Computed values

Intact adsorbed ZrCl4 on OH-terminated anatase TiO2(001) (4.7 terminal OH nm⁻²) (coverage = 0.78/nm2) was studied in r2SCAN on r2SCAN+rVV10 geometries (remark: the real surface's full reconstruction is left out), where its vacuum level with the adsorbate relative to that of the adsorbate-free surface equals 0.43 eV. A Si atom (in Cl5Si2; bonded to 2 Cl and Si, and to Ge of the surface) of reacted Si2Cl6 (split into Cl5Si2 (on Ge) and Cl (on Si)) on bare Si0.5Ge0.5(100) in the p(2×2) buckled-dimer reconstruction (coverage = 0.82/nm2) was studied in r2SCAN+rVV10 (remark: one random arrangement of the alloy; other products may be lower), where its shortest Si-Cl bond distance equals 2.05 Å, its Si-Cl bond length (max) equals 2.07 Å, its Si–Si bond length equals 2.35 Å, its Si–Ge bond length to the surface equals 2.36 Å and its height above the topmost non-hydrogen atom of the adsorbate-free surface equals 1.7 Å. Within r2SCAN ΔSCF, S_Ge–Bi_Ge in diamond-cubic Ge [Fd-3m] (at the measured lattice, charge +1, atom: S with 3 Ge at 2.40 Å, part of the defect) (remark: such values missed their lab check, which had only other elements; one k-point can split like atoms by about 0.3 eV) is found to have a S 2p BE shift referenced to the sulfur-on-germanium defect with charge 0 of 0.15 eV, an initial-state term of ΔEB(S 2p) (reference: S on the Ge site, defect charge 0) of 0.14 eV and a core-hole screening contribution to the S 2p binding-energy shift with respect to substitutional S_Ge with charge 0 of 0.01 eV. Zr_Al–C_N in 2H-AlN (charge -1, spin 1/2, about Cs symmetry, nucleus: Zr with 4 N at 2.09 to 2.78 Å and 1 C at 2.14 Å, part of the defect and with the most spin) was studied in PBEsol on HSE06 geometries (remark: not checked against measurements), where its quadrupolar coupling constant of ⁹¹Zr equals -19.5 MHz. Within HSE06//r2SCAN+rVV10, a rearranged form of fluorinated β-Ga2O3(010), with terminal F and bridging F, after replacing 0.7 O per nm² by 2 F each (1.37 nm² cell) (remark: a rebuilt layer, which a real surface needn't reach) is found to have a vacuum-level shift ΔE_vac from the unmodified surface, with the slab-interior potential as reference of 0.09 eV. Within harmonic transition-state theory on optB88-vdW//rev-vdW-DF2, the reaction Hf(MeCp)2* + H* → Hf(MeCp)* + MeCpH* on Hf/N-terminated HfN(100) (MeCpH: 1-methylcyclopentadiene) (remark: the same calculation in rev-vdW-DF2 missed its lab check on barriers; only an estimate, as no saddle converged) is found to have a log10 k_fwd (s⁻¹ per site, unit coverages) at 200 °C of -3.6, a log10 k_fwd (s⁻¹ per site, unit coverages) at 300 °C of -0.7, a log10 k_fwd (s⁻¹ per site, unit coverages) at 400 °C of 1.4 and a log10 of the backward rate constant in site⁻¹ s⁻¹ at 300 °C and unit coverages of 6.7. An In atom (bonded to 5 O at 2.08 to 2.20 Å) in indium zinc oxide (amorphous, 1 In per 2 Zn) (no defects, quench #3) was studied in DFT (r2SCAN) (remark: such values missed their lab check, which had only other elements; a learned potential made the glass), where its ¹¹⁵In C_Q equals -187 MHz and its asymmetry parameter η of the electric field gradient tensor equals 0.73. Al0.75Sc0.25N in the sodium chloride structure with Be occupying 8.33% of the cation positions and O occupying 8.33% of the anion positions (zero pressure, one Al32Sc12Be4N44O4 SQS) was studied in DFT (r2SCAN) (remark: the same calculation in r2SCAN+rVV10 missed its lab check), where its ΔE vs. wurtzite (B4) equals 204.3 meV per formula unit. Within binary-encounter-Bethe (BEB) theory on G0W0 levels//ωB97X-D3(BJ), gaseous MoO2(Me-amd) (name: (N,N'-dimethylacetamidinato)dioxomolybdenum) (remark: not checked against measurements) is found to have a peak value of the total electron ionisation cross-section Q_ion of 23.1 Å² and an electron energy at the ionization cross section maximum of 80 eV. Within RPBE//rev-vdW-DF2, the reaction Si2H6* → 2 SiH3* on Si-terminated Mo3Si(110) precovered with 3.0 CO per nm² (1.35 nm² cell) is found to have a reverse activation barrier from the separately adsorbed products of 0.85 eV and an Ea,app (from the gas-phase reactant) of -0.63 eV. H_i–Al_Si in Hf1 O4 Si1 [I41/amd] (most stable geometry for each charge state) was studied in hybrid DFT (HSE06) (remark: the pair may not be bound; not checked against measurements), where its E(2-/0) - E_VBM equals 5.31 eV, its pressure coefficient of the (0/-2) transition level relative to the valence band maximum equals 11 meV/GPa and its pressure coefficient of EC − ε(0/-2) equals 14 meV/GPa. the reaction H2O* + O* → 2 OH* on Al/Co-terminated CoAl(110) precovered with 6.6 AlCl per nm² (0.91 nm² of surface per periodic cell) was studied in optB88-vdW//rev-vdW-DF2 (remark: the same calculation in rev-vdW-DF2 missed its lab check on clean surfaces' barriers), where its reverse activation barrier from the separately adsorbed products equals 0.53 eV and its ETS(covered) − ETS(clean), both relative to the gas phase equals 0.46 eV. Within r2SCAN+rVV10, an α-In2Se3-type monolayer of AlGaTe3 (Te-Al-Te-Ga-Te from the bottom) (the polar form is the one with its fourfold metal below, in a form that is polar, but stacked as AbBaC, on the polar form's lattice) (remark: not checked against measurements; the gap closes away from the polar form, so it's sensitive to the k-mesh; the polar form is unstable) is found to have an energy relative to the polar phase of -1.27 meV per 5-atom cell. Si_La–N_O in hexagonal La2O3 [P-3m1] (charge -1, spin 1/2, on the O site with 4 La at a mean 2.39 Å, about C1 symmetry, nucleus: Si with 3 O at 1.67 to 1.71 Å, 1 N at 1.70 Å and 1 La at 3.16 Å, part of the defect, 3.92 Å from the atom with the most spin) was studied in r2SCAN on HSE06 geometries (remark: this charge is never the stable one; the cell is far too small for this state), where its N↑ − N↓ in the atom's Voronoi cell equals 0.004 electrons. An O atom (bonded to 1 In, 1 Ga and 2 Zn; 2.57 Å from the defect) at an O vacancy with one H 3.6 Å away (charge -1; as H on metal; the missing O was bonded to 2 In and 1 Zn; the metals nearest to the vacant site are In at 1.6 Å, In at 2.1 Å, In at 2.2 Å, Zn at 2.6 Å and Zn at 3.1 Å) in amorphous In-Ga-Zn oxide (In:Ga:Zn = 3:1:1) was studied in DFT (r2SCAN) (remark: such values missed their lab check; a learned potential made the glass; it may ionize in a larger cell; metals trap two of the electrons, and in HSE06 such forms are almost never as stable as charge +1), where its electric quadrupole coupling constant C_Q of the O-17 nucleus equals -3.39 MHz and its asymmetry parameter η of the electric field gradient tensor equals 0.59. SiH3N(CH3)2 adsorbed on Si-terminated tetragonal WSi2(112) precovered with 6.4 Br per nm² (1.24 nm² cell) was studied in rev-vdW-DF2 (remark: the surface itself rearranges; the layer has a lower arrangement that the search missed), where its adsorbate net charge from Bader charge analysis equals 0.06 e, its ΔΦ (after minus before adsorption) equals -0.24 eV and its maximum harmonic vibrational wavenumber of the adsorbate equals 3016 cm^-1. A random distribution of interstitial fluorine in Al2 Cu1 [I4/mcm] (mean over directions with stationary atoms, 2.9 defects for every 100 sites of the host lattice) was studied in r2SCAN + Kubo-Greenwood on PBEsol geometries (remark: not checked against measurements; over 15% unsure, as the sampled cells differ), where its residual resistivity ρ0 equals 12.5 micro-ohm cm and its residual resistivity per unit defect concentration equals 4.4 μΩ cm per % of sites. Within r2SCAN+rVV10, polar orthorhombic (Pca21) Hf0.5Zr0.5O2 with La on 6.25% of the cation sites, Ce on 3.12% of the cation sites and compensating vacancies on 1.56% of the O sites (stress-free, one quasi-random Zr15Hf14La2CeO63 cell, uniform polarization reversal with oxygen crossing the cation planes, through Pbcm) is found to have a transition-state cell volume normalised by the number of cation sites of 33.72 Å³ and a calculated bandgap energy (at the transition state) of 2.14 eV. Within hybrid DFT (HSE06), Li_i–Ga_Si in quartz (SiO2) [P3221] (charge +1, spin 1/2, about C1 symmetry, nucleus: O with 2 Si at 1.59 to 1.64 Å, 2.54 Å from the atom with the most spin) (remark: HSE06, which gave the structure, may spread the hole too far) is found to have a Fermi contact hyperfine coupling a_iso of ¹⁷O of -2.77 MHz, an anisotropic ¹⁷O hyperfine coupling constant b (A∥ = a + 2b) of -11.2 MHz, a nuclear quadrupole coupling constant of ¹⁷O of -5.06 MHz, a ηQ of 0.39, a N↑ − N↓ in the atom's Voronoi cell of 0.059 electrons and a s contribution to the site's PAW-sphere spin magnetisation of 0.001 electrons. Within hybrid DFT (HSE06), the Hf_Zn defect in zinc blende ZnS is found to have a most positive stable charge state of 2 e and a lowest stable defect charge state of 0.00 e. An O atom (of a hydroxyl; neighbours Ga at 1.84 Å (which has 4 O), Zn at 2.03 Å (4 O); H at 0.987 Å; 0.99 Å from the defect) at interstitial H (charge +1; as a hydroxyl; nearest metals Zn at 2.3 Å, Zn at 2.4 Å, Zn at 2.4 Å, Ga at 2.6 Å and Zn at 3.1 Å) in gallium zinc oxide (amorphous, 1 Ga per 5 Zn) was studied in HSE06 ΔSCF on r2SCAN geometries (remark: a learned potential made the glass; includes a lasting rearrangement of the glass; without the cell's charged background, about 0.2 eV higher per unit of positive charge), where its O 1s core-level shift (CLS) from the mean O binding energy in the pristine film equals 1.20 eV. An In atom (bonded to 6 O; 3.66 Å from the defect) at an O vacancy holding two H (charge +2; as one H on metal and a hydroxyl; the missing O was bonded to 1 In, 2 Ga and 1 Zn; nearest metals Ga at 1.8 Å, Ga at 2.3 Å, In at 2.4 Å, Zn at 2.8 Å and Ga at 3.4 Å) in a-InGaZnO (In:Ga:Zn = 2:3:1) was studied in DFT (r2SCAN) (remark: not checked against measurements; a learned potential made the glass; without the cell's charged background, about 0.2 eV higher per unit of positive charge; with the core hole its sign may differ), where its initial-state In 1s core-level shift (CLS) from the mean In binding energy in the defect-free film equals -0.29 eV and its ΔEB(In 1s, initial state) with respect to the same site in the defect-free cell equals 0.08 eV. Within LDA on r2SCAN+rVV10 geometries, O_i at the 180° domain wall on (100) in o-phase HfO2 (space group 29, Pca2₁) (tetragonal distortion reversed and polar layers not offset, charge -2, defect at fractional (0, 0, 0.5) of the non-polar parent cell, areal density one defect per 51 Å² of wall) (remark: not checked against measurements; the interstitial leaves its cage as the wall passes; the defect changes its form as the wall passes; uncorrected for its images' field, which can attract the wall) is found to have an abs(ΔE) between the two domains of 0.001 eV. Within DFT (r2SCAN), the Zn-Cl pair (Zn on Cu's site and Cl on Cu's site) in Cu [Fm-3m] (108-site supercell, 2.87 Å apart, on lattice sites 2.53 Å apart, sharing 4 host neighbours) is found to have a minimum Cl-Cu distance of 2.40 Å and an off-centre shift of chlorine relative to its lattice site of 0.25 Å. Within RPBE on rescaled r2SCAN geometries, a free-standing (112) slab, 1.09 nm thick, of Nb1 P1 [I41md] (10-atomic-layer slab, asymmetric termination, ordered F adsorption on the Nb-terminated top side at a coverage of 3.4 × 10¹⁴ atoms/cm²) (remark: not checked against measurements) is found to have a [E(slab + n F) − E(slab) − (n/2) E(F2)]/n without ZPE of -4.39 eV. Within PW6B95-D3(BJ)//ωB97X-D3(BJ), the reactant-side complex (gas-phase protolysis, BCl3 + CH3CH2OH → BCl2OCH2CH3 + HCl) (singlet state) (remark: not checked against measurements) is found to have a H_rel (298 K, separated reactants as zero) of -48.4 kJ mol⁻¹. the transfer of one hydrogen atom from SiH4* to the surface, leaving SiH3*, on Co/Si-terminated CoSi(100) with Si preadsorbed at an areal density of 13.7 nm⁻² (1.17 nm² of surface per periodic cell) was studied in RPBE//rev-vdW-DF2 (remark: not checked against measurements), where its reaction energy for separately adsorbed reactants and products equals -1.21 eV. an extra cobalt atom in CH2-bridged organosilicate glass (SiCOH) with a CH2 bridge fraction of 0.25 (q = -1 e, Fermi level in mid-gap, arithmetic mean over the global-minimum sites of the cells) was studied in r2SCAN+rVV10 on r2SCAN geometries (remark: not checked against measurements; the glass is a bond-switching model), where its solution energy with bulk cobalt as the reference state equals 4.26 eV and its solution energy relative to a free Co atom equals -0.63 eV. H_i–Be_C in cubic diamond (C) (charge state 0, Cs symmetry) was studied in RPBE at r2SCAN's lattice (remark: may depend on the cell's size and k-points), where its H-C bond distance at the defect site equals 1.117 Å and its Be-H bond distance at the defect site equals 1.240 Å. Within r2SCAN on r2SCAN+rVV10 geometries, the adsorbed product of the step O-H* + O-SiH2Cl* → (O)2SiH2* + HCl (earlier: SiH2Cl2 binds at O-H and loses Cl as HCl) on Si(100)(2×1) with 0.5 ML OH and 0.5 ML H paired on each dimer, with OH confined to one side of the row (coverage = 0.85/nm2) (remark: the surface is metastable, as it has a lower form; the product may have lower forms) is found to have a vacuum level with the adsorbate relative to that of the adsorbate-free surface of 0.18 eV. Within RPBE//rev-vdW-DF2, the reaction SiH3Cl* → SiH3* + Cl* on Ni/Si-terminated NiSi(111) precovered with 8.6 CO per nm² (1.16 nm² cell) (remark: the surface itself rearranges; the barrier may be too high, as the path starts above the reactants' lowest state; the layer rearranges into a higher form than its reference, and a lower one may exist; the reactant is unbound in this method, so this means little) is found to have an energy barrier for the surface reaction from the adsorbed initial state of 2.36 eV. Within r2SCAN+rVV10, a reconstructed hydroxylated tetragonal SrTiO3(001), SrO-terminated, with OH bridging two Sr and lattice OH, after adsorbing 5.0 HCl per nm² (simulation cell with a 1.21 nm² cross-section parallel to the surface) (remark: a rebuilt layer, which a real surface needn't reach) is found to have a mean QTAIM (Bader) atomic charge of added Cl bonded to 3 Sr of -0.82 e and a ⟨d(Cl–Sr)⟩ for added Cl bonded to 3 Sr of 2.926 Å.